Mn5Ni [P-62m, #189] / MEAM (force field) (remark: without LO-TO splitting) / highest-frequency Γ mode without LO–TO splitting 239 1/cm
Cs2KRbCa4Sb4 [I4mm], -1.5% uniaxial strain along [100] / r²SCAN / static dielectric constant κ 11.0